With DFT (LDA), we obtain for SrCaRh2Ge2 in P4mm, tetragonal a N(E) within ~0.4 eV of E_F of 0.593 states/eV per atom.
Calculations on a neutral vacant In site in Zr6MnIn2 in P-62m, hexagonal (27-atom cell) with DFT (LDA) yield a N(E) within ~0.4 eV of E_F of 1.216 states/eV per atom.
Calculations on Ba2TiRuO6 in P4/mmm, tetragonal with r²SCAN-L yield a N(E) within ~0.4 eV of E_F of 0.241 states/eV per atom, a spin polarisation near the Fermi level of -15.50 % and a maximum site-projected spin moment of 1.313 Bohr magnetons.
With DFT-PBEsol, we obtain for In replacing Ge (site 2 of 2) in MnFe2Ge3 in Cmmm, orthorhombic (1 in 18) a N(E) within ~0.4 eV of E_F of 0.636 states/eV per atom, a spin polarisation near the Fermi level of -42.47 %, a net spin magnetization integrated over the cell of 28.21 Bohr magnetons and a maximum site-projected spin moment of 1.981 Bohr magnetons.
Calculations on Sn substituting for Al (9-fold site) in PdAl5 in I4/mcm (1 in 40) with r²SCAN+SOC yield a N(E) within ~0.4 eV of E_F of 0.241 states/eV per atom.
Calculations on In replacing Ag in Co4AgAl5 in P4/mmm, tetragonal (1 in 4) with DFT-PBEsol yield a N(E) within ~0.4 eV of E_F of 0.468 states/eV per atom.
With optB86b-vdW, we obtain for Sr3Y2Pt4 in C2/m a N(E) within ~0.4 eV of E_F of 0.569 states/eV per atom.
Calculations on Hf3Zr2CN4 in R3m with DFT-r2SCAN yield a N(E) within ~0.4 eV of E_F of 0.275 states/eV per atom.
Calculations on Fe substituting for Al (site 3 of 8) in Ti2TaMoAl8 in Pmm2 (1 in 16) with DFT-r2SCAN yield a N(E) within ~0.4 eV of E_F of 0.468 states/eV per atom, a spin polarisation near the Fermi level of -6.43 %, a net spin magnetization integrated over the cell of 1.485 Bohr magnetons and a maximum site-projected spin moment of 2.324 Bohr magnetons.
With HSE12, we obtain for MoN in P63/mmc, hexagonal a N(E) within ~0.4 eV of E_F of 0.273 states/eV per atom.
Calculations on Rh replacing Ir (site 2 of 3) in V3Ir5 in Amm2, orthorhombic (1 in 20) with DFT-HSE06 yield a N(E) within ~0.4 eV of E_F of 0.563 states/eV per atom.
With HISS, we obtain for Sc6ZrS8 in Fm-3m a N(E) within ~0.4 eV of E_F of 0.393 states/eV per atom.
Calculations on Pt2ZnSi2 in C2/m, monoclinic with DFT-r2SCAN yield a N(E) within ~0.4 eV of E_F of 0.252 states/eV per atom.
Calculations on a neutral Ru vacancy in Sr2RuCoO6 in C2/m (40-atom cell) with DFT-PBEsol yield a N(E) within ~0.4 eV of E_F of 0.628 states/eV per atom, a spin polarisation near the Fermi level of -3.99 % and a net spin magnetization integrated over the cell of 12.21 Bohr magnetons.
With DFT-PBEsol, we obtain for a neutral vacant W site (site 3 of 3) in VW3Se8 in Pmm2, orthorhombic (24-atom cell) a N(E) within ~0.4 eV of E_F of 0.611 states/eV per atom and a maximum site-projected spin moment of 0.000 Bohr magnetons.
Calculations on a neutral vacant O site (site 2 of 3) in RhPO5 in C2/c, monoclinic (28-atom cell) with DFT-PBEsol yield a N(E) within ~0.4 eV of E_F of 0.392 states/eV per atom, a net spin magnetization integrated over the cell of 0.000 Bohr magnetons and a maximum site-projected spin moment of 0.000 Bohr magnetons.
With rVV10, we obtain for TaWS2Se2 in R3m a N(E) within ~0.4 eV of E_F of 0.378 states/eV per atom, a G_VRH of 30.91 GPa, an isotropic Young's modulus in the Voigt–Reuss–Hill (VRH) scheme of 77.83 GPa, a C11 of 179.6 GPa, a C12 of 51.61 GPa and a C13 of 14.66 GPa.
Calculations on a neutral O vacancy in Ba7BiSb2O2 in I4/mmm (24-atom cell) with DFT-r2SCAN yield a N(E) within ~0.4 eV of E_F of 0.670 states/eV per atom.
Calculations on a neutral Pd-on-Ta antisite in HfTaPd6 in P63/mmc, hexagonal (48-atom cell) with DFT-r2SCAN yield a N(E) within ~0.4 eV of E_F of 0.264 states/eV per atom.
With DFT (LDA), we obtain for La3IrAu in Cmcm a N(E) within ~0.4 eV of E_F of 0.959 states/eV per atom.
With DFT-HSE06, we obtain for HfTiGe in P4/nmm a N(E) within ~0.4 eV of E_F of 0.583 states/eV per atom.
With DFT (LDA), we obtain for a neutral Co vacancy in Co2Pt in I4/mmm (27-atom cell) a N(E) within ~0.4 eV of E_F of 1.201 states/eV per atom, a spin polarisation near the Fermi level of -43.54 %, a net spin magnetization integrated over the cell of 31.65 Bohr magnetons and a maximum site-projected spin moment of 1.789 Bohr magnetons.
With DFT-PBEsol, we obtain for Pt replacing Ir in Hf3Ir2CuAl3 in P31m, trigonal (1 in 6) a N(E) within ~0.4 eV of E_F of 0.354 states/eV per atom.
Calculations on IrAu2Zn6 in C2/m, monoclinic with DFT (LDA) yield a N(E) within ~0.4 eV of E_F of 0.258 states/eV per atom.